Formula, Symmetry, Functional, Remark, Result
ReNCl₄ (rhenium nitride tetrachloride), No. 79, HSE06 + spin-orbit coupling, -, undoped Seebeck coefficient at 900 K in the density-of-states scattering model -663 μV/K
Cu₆TaVS₈, No. 115, r²SCAN + spin-orbit coupling, "The undoped crystal's own electrons and holes change the coefficient by 10 μV/K or more up to 10¹⁸ per cm³ at 900 K, and the second set's often at heavier doping and lower temperature too. Those values hang on the gap, and on giving electrons and holes the same relaxation time. r2SCAN usually makes a gap too narrow. HSE06 gives these bands a gap of 2.14 eV", undoped Seebeck coefficient at 600 K in the density-of-states scattering model 720 μV/K; undoped Seebeck coefficient at 900 K in the density-of-states scattering model 559 μV/K
Ni3Ti-type HfPd₃, -, r²SCAN + spin-orbit coupling, "The undoped crystal's own electrons and holes change the coefficient by 10 μV/K or more up to 10²¹ per cm³ at 300 K, up to 10²¹ at 600 K and up to 10²¹ at 900 K, and the second set's often at heavier doping and lower temperature too. Those values hang on the overlap, and on giving electrons and holes the same relaxation time. HSE06 gives these bands no gap", undoped Seebeck coefficient at 300 K in the density-of-states scattering model 14 μV/K; undoped Seebeck coefficient at 600 K in the density-of-states scattering model 21 μV/K; undoped Seebeck coefficient at 900 K in the density-of-states scattering model 31 μV/K
BiTeS, No. 12, HSE06 + spin-orbit coupling, -, undoped Seebeck coefficient at 300 K in the density-of-states scattering model -50 μV/K; undoped Seebeck coefficient at 600 K in the density-of-states scattering model -46 μV/K; undoped Seebeck coefficient at 900 K in the density-of-states scattering model -61 μV/K
AgCuIn2S4, I-42m, r²SCAN + spin-orbit coupling, "The undoped crystal's own electrons and holes change the coefficient by 10 μV/K or more up to 10¹⁹ per cm³ at 600 K and up to 10²⁰ at 900 K, and the second set's often at heavier doping and lower temperature too. Those values, of which some even have their sign reversed, hang on the gap, and on giving electrons and holes the same relaxation time. r2SCAN usually makes a gap too narrow. HSE06 gives these bands a gap of 1.09 eV", undoped Seebeck coefficient at 300 K in the density-of-states scattering model -467 μV/K; undoped Seebeck coefficient at 600 K in the density-of-states scattering model -216 μV/K; undoped Seebeck coefficient at 900 K in the density-of-states scattering model -140 μV/K
rocksalt thulium monophosphide, -, HSE06, -, undoped Seebeck coefficient at 300 K in the density-of-states scattering model -7 μV/K; undoped Seebeck coefficient at 600 K in the density-of-states scattering model -11 μV/K; undoped Seebeck coefficient at 900 K in the density-of-states scattering model -15 μV/K
SrAl₂Sb₂, No. 166, HSE06 + spin-orbit coupling, -, undoped Seebeck coefficient at 300 K in the density-of-states scattering model 464 μV/K; undoped Seebeck coefficient at 600 K in the density-of-states scattering model 243 μV/K; undoped Seebeck coefficient at 900 K in the density-of-states scattering model 169 μV/K
CdZn3Te4, P-43m, r²SCAN + spin-orbit coupling, -, undoped Seebeck coefficient at 900 K in the density-of-states scattering model -738 μV/K